Simulation summary

When W4Ta [R-3m] is calculated with DFT-PBEsol, the electronic density of states near the Fermi level (within about 0.2 eV) is 0.388 states/eV per atom. We ran DFT-PBEsol on Pd4SiGe3 [Pm] and found that its electronic density of states near the Fermi level (within about 0.2 eV) is 0.310 states/eV per atom. When In [I-43d] (-3% biaxial strain in the (001) plane) is calculated with r2SCAN+D3(BJ), the electronic density of states near the Fermi level (within about 0.2 eV) is 0.465 states/eV per atom. When LaPd2As2 [I4/mmm] is calculated with DFT (r2SCAN), the electronic density of states near the Fermi level (within about 0.2 eV) is 0.311 states/eV per atom. We ran DFT-PBE on hexagonal BaVSe3 [P63/mmc] (+3% biaxial strain in the (0001) plane, other dimensions held) and found that its electronic density of states near the Fermi level (within about 0.2 eV) is 0.776 states/eV per atom, its spin polarisation near the Fermi level is 75.44 %, its largest on-site spin moment is 1.091 μ_B, its strain energy is 11.58 meV atom⁻¹ and its average in-plane stress (tensile positive) is 2.356 GPa. When ZrTiNbN3 [I4mm] (+0.5% biaxial strain in the (001) plane) is calculated with DFT-PBE, the electronic density of states near the Fermi level (within about 0.2 eV) is 0.444 states/eV per atom, the strain energy is 1.000 meV atom⁻¹ and the average in-plane stress (tensile positive) is 3.121 GPa. We ran DFT-PBEsol on NiAuAg2In2 [P3m1] and found that its electronic density of states near the Fermi level (within about 0.2 eV) is 0.298 states/eV per atom. When D019 V3Sn is calculated with DFT (r2SCAN), the electronic density of states near the Fermi level (within about 0.2 eV) is 1.162 states/eV per atom. We ran DFT-PBE on NbWSSe3 [P3m1] (+1% biaxial strain in the (0001) plane) and found that its electronic density of states near the Fermi level (within about 0.2 eV) is 0.489 states/eV per atom. When D022 VPd3 [I4/mmm] is calculated with PW91, the electronic density of states near the Fermi level (within about 0.2 eV) is 0.816 states/eV per atom, the average Fermi velocity is 2.977 10⁵ m/s, the spin polarisation near the Fermi level is 29.21 % and the largest on-site spin moment is 0.505 μ_B. When bcc Ti is calculated with DFT-PBEsol, the electronic density of states near the Fermi level (within about 0.2 eV) is 2.157 states/eV per atom and the average Fermi velocity is 3.125 10⁵ m/s. We ran GFN1-xTB (tight binding) on C3Si5 [R3m] and found that its electronic density of states near the Fermi level (within about 0.2 eV) is 0.136 states/eV per atom. As measured, unstrained PbFe0.5Nb0.5O3 (alloy, rhombohedral perovskite, R3) has an ordered moment of 2.55 μB (polycrystal, for Fe, 4.2 K, neutron diffraction). We ran DFT (r2SCAN) on Pb2FeNbO6 [P4/mmm] (-0.8% biaxial strain in the (001) plane) and found that its electronic density of states near the Fermi level (within about 0.2 eV) is 0.131 states/eV per atom, its spin polarisation near the Fermi level is -65.72 %, its largest on-site spin moment is 4.030 μ_B, its strain energy is 1.943 meV atom⁻¹ and its average in-plane stress (tensile positive) is -2.536 GPa. When fluorite-type PtSn2 [Fm-3m] (-2.4% biaxial strain in the (001) plane, other dimensions held) is calculated with DFT-PBEsol, the electronic density of states near the Fermi level (within about 0.2 eV) is 0.322 states/eV per atom, the average Fermi velocity is 8.923 10⁵ m/s and the average in-plane stress (tensile positive) is -6.440 GPa. We ran rVV10 on PdTaNbSe6 [Cm] (+1.5% biaxial strain in the (001) plane) and found that its electronic density of states near the Fermi level (within about 0.2 eV) is 0.165 states/eV per atom, its strain energy is 3.115 meV atom⁻¹ and its average in-plane stress (tensile positive) is 1.385 GPa. We ran DFT (r2SCAN) on MoTiTe4 [P-3m1] (on the lattice of HfTiTe4) and found that its electronic density of states near the Fermi level (within about 0.2 eV) is 0.507 states/eV per atom.